Simulation summary

Calculations on the cleavage of the Ge–Si bond by HF in water for the GeHF₂-SiH₃ cluster model of SiGe (3 more waters included explicitly, 1 mol dm⁻³ etchant, proceeds directly with no adduct) with ωB97M-V/SMD//B3LYP-D4 (remark: this method missed its lab check; ωB97M-V's barriers for Ge and SiGe are far above those from measured etch rates) yield a Gibbs free energy of activation ΔG‡ at 25 °C for the greatest climb from the reactants or any previously reached minimum of 186.1 kJ/mol, a log10(k_Eyring/s⁻¹) per bond at 25 °C with 1 mol/L etchant of -19.8 and a dilute-limit log k at 25 °C (k = second-order Eyring rate constant per bond in M⁻¹ s⁻¹) of -19.8.